Computed values

monoclinic CrTa4NbC6 [#10] | MS1 | net magnetization: 0.19 Bohr magnetons per atom
MnCo2Ni [I-4m2] | PET-OMat-S (machine-learned potential) | heat of formation: 0.03 eV/atom